optB86b-vdW on r²SCAN geometries run on ScAl in Pm-3m, #221, Sb solute, rich limits set by the pure elements or spontaneous vacancies, ignoring other compounds (remark: the same calculation in r2SCAN missed its lab check; may not be converged with the cell's size; this route is in doubt) finished: Sc-rich equilibrium activation enthalpy of diffusion via V_Sc, with its most stable site as the zero of energy = 4.23 eV, equilibrium E_a for Sc-vacancy-assisted diffusion from the ground-state site, Al-rich = 1.37 eV